Computed values

With DFT-LDA, we obtain for Ni6In2N [Fm-3m] a DOS within ~0.4 eV of E_F of 0.631 states/eV per atom. Calculations on the (100) tetragonal BaGa surface [I4/mmm, tetragonal] (t_film = 11.0 Å) with DFT-LDA (remark: doubtful: it includes the strain energy of another functional's geometry) yield an E_surf of 0.83 J/m2. Calculations on a neutral Cd vacancy (site 2 of 4) in MgCd4SeTe4 [Cm] (30-atom cell, from the pure elements) with DFT (PBEsol) (remark: doubtful) yield an E_f of 2.75 eV. With hybrid DFT (HSE06), we obtain for orthorhombic Zr₃Sc₃Sn₂ [Fmmm, orthorhombic] a DOS within ~0.4 eV of E_F of 0.945 states/eV per atom. With N12-SX, we obtain for the (11-20) trigonal ordered Cs₀.₅Na₂.₅Bi surface [P3m1, trigonal] (t_film = 10.9 Å) an electron affinity (EA) of 2.55 eV. With HISS, we obtain for the (101) tetragonal SrRh₂As₂ surface [I4/mmm, tetragonal] (t_film = 19.1 Å) a WF of 4.46 eV. Calculations on Al substituting for Hg (site 2 of 2) in MgHgCdTe3 [P3m1] (1 in 6) with DFT (PBEsol) (remark: doubtful) yield a total spin moment per cell of 0.368 μB and a highest spin magnetic moment among all atomic sites of 0.038 μB. With GFN1-xTB (tight binding), we obtain for monoclinic WTiMo₂Se₈ [Cm, monoclinic] (remark: doubtful: it relaxed to a cell whose proportions differ from the given one's by over 8%) a DOS within ~0.4 eV of E_F of 0.481 states/eV per atom. Calculations on Ag substituting for Mg in MgPt5As [P4/mmm] (1 in 4) with rSCAN (remark: doubtful: it includes the strain energy of another functional's geometry) yield an energy of substitution of 3.04 eV. With WC, we obtain for the (010) monoclinic FeSbSe surface [P2₁/c, monoclinic] (t_film = 12.1 Å) (remark: doubtful: it includes the strain energy of another functional's geometry) an E_surf of 1.20 J/m2. Calculations on tetragonal Ti₂PdZn [I4/mmm, tetragonal] with SOGGA yield a DOS within ~0.4 eV of E_F of 1.088 states/eV per atom. With rev-vdW-DF2, we obtain for Hf-site Lu in rhombohedral Mg₂HfSnO₆ [R3, rhombohedral] (1/4 substitution) a total spin moment per cell of 1 μB and a highest spin magnetic moment among all atomic sites of 0.083 μB. Calculations on monoclinic V₅Se₈ [C2/m, monoclinic] with DFT (r2SCAN) yield a DOS within ~0.4 eV of E_F of 0.347 states/eV per atom, a spin polarization around the Fermi energy of 93.84 % and a highest spin magnetic moment among all atomic sites of 1.996 μB. With r2SCAN+D3(BJ)-ATM, we obtain for K2TiNbO6 [P4mm] a DOS within ~0.4 eV of E_F of 0.345 states/eV per atom, a spin polarization around the Fermi energy of -64.15 % and a highest spin magnetic moment among all atomic sites of 0.344 μB. With DFT (PBEsol), we obtain for LaPdZnGe2 [I-4m2] a c33 of 171.3 GPa, a c44 of 45.36 GPa, a ν_H of 0.304, a polycrystalline P-wave velocity of 4.563 km/s, a transverse sound velocity v_t of the polycrystalline aggregate of 2.421 km/s and an elastic-constant Debye temperature T_D of 302.9 K. With hybrid DFT (HSE06), we obtain for monoclinic CsNaCuP [P2₁/m, monoclinic] a calculated bandgap energy of 1.39 eV. Calculations on orthorhombic Pb₂CuO₃ [Immm, orthorhombic] with DFT (PBEsol) yield a DOS within ~0.4 eV of E_F of 0.176 states/eV per atom. With hybrid DFT (HSE06), we obtain for D03-type V₃Al a DOS within ~0.2 eV of E_F of 0.403 states/eV per atom and a Fermi-surface average of v_F of 2.308 10⁵ m/s. With MACE-MPA-0 (machine-learned potential), we obtain for a neutral In vacancy (site 2 of 2) in monoclinic In₂GaSb₃ [P2₁, monoclinic] (24-atom cell, chemical potentials of the pure elements) an E_f of 1.52 eV. With N12, we obtain for orthorhombic ordered Si₀.₅Ge₀.₅C [Pmn2₁, orthorhombic] a polycrystalline P-wave velocity of 9.182 km/s, a transverse sound velocity v_t of the polycrystalline aggregate of 5.561 km/s and an elastic-constant Debye temperature T_D of 814.8 K. Calculations on V substituting for Ti (site 1 of 2) in La2Ti2SiO9 [C2/m] (1 in 4) with DFT (r2SCAN) yield an a of 16.93 Å, a unit-cell parameter b of 5.712 Å, a cell parameter along the c axis of 7.704 Å, an avg. dopant–NN distance (6 neighbors) of 1.922 Å and an atomic volume change ΔΩ/Ω_0 of -0.391 %. With mBEEF, we obtain for tetragonal CeZn₂Al₂ [I4/mmm, tetragonal] a DOS within ~0.4 eV of E_F of 0.954 states/eV per atom, a spin polarization around the Fermi energy of 66.28 % and a highest spin magnetic moment among all atomic sites of 0.883 μB. With DFT (r2SCAN), we obtain for monoclinic Ir₄Co₈NiPt [C2, monoclinic] a calculated density of 14.19 g/cc, a mean distance to the closest neighbouring atom of 2.552 Å, an a of 4.471 Å, a unit-cell parameter b of 18.33 Å, a cell parameter along the c axis of 4.471 Å and a β (conventional cell) of 107.4 °. With DFT (r2SCAN), we obtain for a (100) film of BaRuIrAs2 (about 8 Å thick, with Cu for the outermost Ru) a DOS within ~0.2 eV of E_F of 0.351 states/eV per atom.